Calculated properties

EAM (force field) predicts that orthorhombic Fe2Co3Ni3 (space group Pmc21) (+1.8% shear strain between [001] and [010]) has a strain energy of 0.244 meV atom⁻¹ and a shear stress of 0.454 GPa. DFT-PBE predicts that tetragonal In5Sb3As2 (space group I-4m2) (-1.5% biaxial strain in the (001) plane) (remark: doubtful) has a strain energy of 2.876 meV atom⁻¹. PET-OMat-S (machine-learned potential) predicts that a two-dimensional (2D) nanosheet of GeSb2STe3 (+1.5% uniaxial strain in its plane, at right angles to a shortest lattice vector) has a strain energy of 0.579 meV atom⁻¹ and a σ_2D (uniaxial, tensile positive) of 0.532 N/m. DFT-PBE predicts that orthorhombic tantalum pentoxide (Ta2O5) (space group Pbam) (-1.2% biaxial strain in the (010) plane) has a strain energy of 1.012 meV atom⁻¹ and an average in-plane stress (tensile positive) of -0.718 GPa. PET-MAD-S 1.6 (machine-learned potential) predicts that tetragonal SrCuZnGe2 (space group I-4m2) (+1.5% biaxial strain in the (001) plane, other dimensions held) has a strain energy of 4.247 meV atom⁻¹ and an average in-plane stress (tensile positive) of 2.321 GPa. DFT-PBE predicts that tetragonal perovskite barium titanate (+1.5% biaxial strain in the (100) plane) has a strain energy of 3.526 meV atom⁻¹ and an average in-plane stress (tensile positive) of 2.727 GPa. rigid-ion Morse (force field) gives orthorhombic Zr2TiSiO8 (space group Cmmm) (-3% uniaxial strain along [100]) a strain energy of 10.08 meV atom⁻¹ and an axial stress under uniaxial loading (tensile positive) of -9.892 GPa. DFT-PBE predicts that orthorhombic Al7PAs6 (space group Imm2) (-1% biaxial strain in the (001) plane) has a strain energy of 1.617 meV atom⁻¹ and an average in-plane stress (tensile positive) of -1.129 GPa. PET-MAD-S 1.6 (machine-learned potential) gives orthorhombic In2TeS (space group Fmmm) (-2% biaxial strain in the (100) plane) a strain energy of 2.739 meV atom⁻¹ and an average in-plane stress (tensile positive) of -0.757 GPa. PBE+D3 predicts that tetragonal CdZnS2 (space group P-4m2) (-0.5% biaxial strain in the (110) plane) has a strain energy of 0.273 meV atom⁻¹ and an average in-plane stress (tensile positive) of -0.338 GPa. MACE-MPA-0 (machine-learned potential) predicts that orthorhombic AgCu4NiSn2 (space group Amm2) (-0.5% biaxial strain in the (100) plane) has a strain energy of 0.303 meV atom⁻¹ and an average in-plane stress (tensile positive) of -0.656 GPa. PET-OMat-S+D3(BJ) (machine-learned potential) predicts that monoclinic BeGa2O4 (space group P21/m) (+1.2% biaxial strain in the (001) plane) has a strain energy of 2.068 meV atom⁻¹ and an average in-plane stress (tensile positive) of 2.377 GPa.